According to BLYP, Re3MoS5Se3 in Pm (remark: doubtful: it includes the strain energy of another functional's geometry) has an energy of mixing ΔE_mix (reference states: Mo4S5Se3 and Re4S5Se3, both in space group Pm) of 25.03 meV/atom.
At the BLYP level, Re2Mo2S5Se3 in Pm (remark: doubtful: it includes the strain energy of another functional's geometry) shows an energy of mixing ΔE_mix (reference states: Mo4S5Se3 and Re4S5Se3, both in space group Pm) of 46.69 meV/atom.